Computed values

Ir1 La4 N1 Se2 (P2/m) by r2SCAN+rVV10 → electric field gradient (EFG) Vzz at nitrogen nuclei -3.51 ×10²¹ V/m², ηQ(N) 0.03, absolute value of eQV_zz/h at the nitrogen nucleus 1.73 MHz, highest-frequency N NQR line 1.31 MHz
As2 N1 Rh2 Sr2 (C2/m) by r2SCAN → electric field gradient (EFG) Vzz at strontium nuclei -2.30 ×10²¹ V/m², ηQ(Sr) 0.71, absolute value of eQV_zz/h at the strontium nucleus 17.0 MHz, highest-frequency Sr NQR line 2.71 MHz, electric field gradient (EFG) Vzz at rhodium nuclei 2.48 ×10²¹ V/m², ηQ(Rh) 0.22
Au1 Cl1 Cs2 (Cmcm) by r2SCAN+rVV10 → electric field gradient (EFG) Vzz at chlorine nuclei -0.39 ×10²¹ V/m², ηQ(Cl) 0.03, absolute value of eQV_zz/h at the chlorine nucleus 0.772 MHz, highest-frequency Cl NQR line 0.386 MHz
In1 Mg1 Ti1 Zn1 (Pmmm) by r2SCAN → electric field gradient (EFG) Vzz at indium nuclei 12.9 ×10²¹ V/m², ηQ(In) 0.51, absolute value of eQV_zz/h at the indium nucleus 241 MHz, highest-frequency In NQR line 39.2 MHz
Cr4 Si5 Ta2 (Ibam) by r2SCAN → electric field gradient (EFG) Vzz at tantalum nuclei -7.96 ×10²¹ V/m², ηQ(Ta) 0.44, absolute value of eQV_zz/h at the tantalum nucleus 610 MHz, highest-frequency Ta NQR line 128 MHz
Ba3AgSb2O9 (P-3m1) by r2SCAN → electric field gradient (EFG) Vzz at silver nuclei -0.98 ×10²¹ V/m², ηQ(Ag) 0.00, electric field gradient (EFG) Vzz at antimony nuclei 4.58 ×10²¹ V/m², ηQ(Sb) 0.00, absolute value of eQV_zz/h at the antimony nucleus 60.2 MHz, highest-frequency Sb NQR line 18.1 MHz
CuNb2S6 (C2/m) by r2SCAN+rVV10 → electric field gradient (EFG) Vzz at copper nuclei -0.81 ×10²¹ V/m², ηQ(Cu) 0.67, absolute value of eQV_zz/h at the copper nucleus 4.29 MHz, highest-frequency Cu NQR line 2.30 MHz, electric field gradient (EFG) Vzz at niobium nuclei -5.55 ×10²¹ V/m², ηQ(Nb) 0.74
V2P (Pnma) by r2SCAN → electric field gradient (EFG) Vzz at phosphorus nuclei 2.83 ×10²¹ V/m², ηQ(P) 0.26
Cu1 Se2 Zn1 (R3m) by r2SCAN → electric field gradient (EFG) Vzz at copper nuclei -2.67 ×10²¹ V/m², ηQ(Cu) 0.00, absolute value of eQV_zz/h at the copper nucleus 14.2 MHz, highest-frequency Cu NQR line 7.10 MHz, electric field gradient (EFG) Vzz at zinc nuclei 0.59 ×10²¹ V/m², ηQ(Zn) 0.00
As2 Au1 Bi1 (C2/m) by r2SCAN → electric field gradient (EFG) Vzz at bismuth nuclei -27.0 ×10²¹ V/m², ηQ(Bi) 0.82, absolute value of eQV_zz/h at the bismuth nucleus 276 MHz, highest-frequency Bi NQR line 43.3 MHz, electric field gradient (EFG) Vzz at arsenic nuclei 7.17 ×10²¹ V/m², ηQ(As) 0.94
C₁₄H₁₀N₂O₅Zn (P2/c) by r2SCAN+rVV10 → electric field gradient (EFG) Vzz at nitrogen nuclei -10.8 ×10²¹ V/m², ηQ(N) 0.35, absolute value of eQV_zz/h at the nitrogen nucleus 5.32 MHz, highest-frequency N NQR line 4.46 MHz, electric field gradient (EFG) Vzz at zinc nuclei -5.46 ×10²¹ V/m², ηQ(Zn) 0.51
Hf1 In4 Mg2 (Cmmm) by r2SCAN → electric field gradient (EFG) Vzz at magnesium nuclei 0.25 ×10²¹ V/m², ηQ(Mg) 0.85, absolute value of eQV_zz/h at the magnesium nucleus 1.21 MHz, highest-frequency Mg NQR line 0.328 MHz, electric field gradient (EFG) Vzz at hafnium nuclei 9.79 ×10²¹ V/m², ηQ(Hf) 0.67
C5H9N5S (P21/c) by r2SCAN+rVV10 → electric field gradient (EFG) Vzz at sulfur nuclei -21.4 ×10²¹ V/m², ηQ(S) 0.86, absolute value of eQV_zz/h at the sulfur nucleus 35.9 MHz, highest-frequency S NQR line 20.0 MHz
Cs1 Te8 Ti5 (C2/m) by r2SCAN+rVV10 → electric field gradient (EFG) Vzz at cesium nuclei 7.33 ×10²¹ V/m², ηQ(Cs) 0.47, absolute value of eQV_zz/h at the cesium nucleus 0.608 MHz, highest-frequency Cs NQR line 0.127 MHz
La2Rh3IrSb4 (P-4m2) by r2SCAN → electric field gradient (EFG) Vzz at lanthanum nuclei 1.49 ×10²¹ V/m², ηQ(La) 0.88, absolute value of eQV_zz/h at the lanthanum nucleus 7.42 MHz, highest-frequency La NQR line 1.46 MHz
Be3 Fe1 Os2 (P6₃/mmc) by r2SCAN → electric field gradient (EFG) Vzz at iron nuclei -1.34 ×10²¹ V/m², ηQ(Fe) 0.00, electric field gradient (EFG) Vzz at beryllium nuclei 0.19 ×10²¹ V/m², ηQ(Be) 0.25, absolute value of eQV_zz/h at the beryllium nucleus 0.247 MHz, highest-frequency Be NQR line 0.125 MHz